Computed values

Compound, Space group, Method, Ca 3d projected DOS at the Fermi level (states/eV per Ca atom), Au 5d projected DOS at the Fermi level (states/eV per Au atom), In 5s projected DOS at the Fermi level (states/eV per In atom), In 5p projected DOS at the Fermi level (states/eV per In atom)
CaAuIn, P-62m, r2SCAN, 0.49, 0.069, 0.035, 0.70